{"formula": "reaction cyclo[CH(SiCl)CHCHCHCH]* → cyclo[CH(Si)CHCHCHCH]* + Cl* on Si-terminated TiSi(210) (axes b < c < a)", "xc": "rev-vdW-DF2", "length of the breaking Cl-Si bond in the transition state [Å]": 2.96, "rigid-slab imaginary frequency at the first-order saddle point, given as a positive number [1/cm]": 62, "net adsorbate charge at the transition state from Bader analysis [e]": -0.72, "ΔZPE‡ (forward) [eV]": -0.02}
{"formula": "elementary step SiClI2* + * → SiI2* + Cl* on tetragonal MoSi2(112) with Si termination", "xc": "rev-vdW-DF2", "remark": "the saddle is mainly another motion than the bond's breaking", "length of the breaking Cl-Si bond in the transition state [Å]": 2.28, "rigid-slab imaginary frequency at the first-order saddle point, given as a positive number [1/cm]": 1, "net adsorbate charge at the transition state from Bader analysis [e]": -0.43, "ΔZPE‡ (forward) [eV]": -0.01}
{"formula": "elementary step SiClI2* + * → SiI2* + Cl* on TaSi2(10-12) with Si termination", "xc": "rev-vdW-DF2", "length of the breaking Cl-Si bond in the transition state [Å]": 2.75, "rigid-slab imaginary frequency at the first-order saddle point, given as a positive number [1/cm]": 100, "net adsorbate charge at the transition state from Bader analysis [e]": -0.76, "ΔZPE‡ (forward) [eV]": -0.02}
{"formula": "the reaction SiCl3* → SiCl2* + Cl* on Mo(110)", "xc": "rev-vdW-DF2", "remark": "the saddle is mainly another motion than the bond's breaking", "length of the breaking Cl-Si bond in the transition state [Å]": 2.28, "rigid-slab imaginary frequency at the first-order saddle point, given as a positive number [1/cm]": 21, "net adsorbate charge at the transition state from Bader analysis [e]": -0.67, "ΔZPE‡ (forward) [eV]": -0.01}
{"formula": "SiCl2(ads) → SiCl(ads) + Cl(ads) on Si-terminated C54-phase TiSi2(111)", "xc": "rev-vdW-DF2", "remark": "the saddle has no imaginary mode on a rigid slab; the surface itself rearranges", "length of the breaking Cl-Si bond in the transition state [Å]": 2.44, "net adsorbate charge at the transition state from Bader analysis [e]": -0.64, "ΔZPE‡ (forward) [eV]": -0.02}